{"formula": "Ge8S4Te3Se", "sg": "Cm", "xc": "DFT (LDA)", "remark": "doubtful: it includes the strain energy of another functional's geometry", "energy of mixing from Ge2SSe and Ge2STe in the Pmn21 structure [meV/atom]": 6.722}
{"formula": "ordered GeS0.5Te0.125Se0.375", "sg": "Cm", "xc": "rev-vdW-DF2", "energy of mixing from Ge2SSe and Ge2STe in the Pmn21 structure [meV/atom]": 5.964, "hole mass (harmonic mean over directions) [m_e]": 0.308}